AlCl on Ru(0001), lateral cell area: 1.02 nm²
functional: optB88-vdW//rev-vdW-DF2
remark: not checked against measurements; the surface itself rearranges
mean adsorption energy per adsorbate at 12.8 per nm² (negative values mean binding): -2.55 eV

CH3-covered Mo/N-terminated β-Mo2N(001) surface, lateral cell area: 1.08 nm²
functional: RPBE//rev-vdW-DF2
remark: not checked against measurements; the surface itself rearranges
mean adsorption energy per adsorbate at 13.0 per nm² (negative values mean binding): -0.51 eV

an adlayer of CH3 on Si-terminated IrSi(011) (axes b < a < c), 1.57 nm² cell
functional: r2SCAN+rVV10//rev-vdW-DF2
remark: not checked against measurements; the surface itself rearranges; a forced packing, past saturation
mean adsorption energy per adsorbate at 12.7 per nm² (negative values mean binding): -1.39 eV

AlCl on Mo(110), lateral cell area: 1.12 nm²
functional: r2SCAN+rVV10//rev-vdW-DF2
remark: not checked against measurements; lies above a mixture of thinner and denser layers in rev-vdW-DF2
mean adsorption energy per adsorbate at 3.6 per nm² (negative values mean binding): -3.38 eV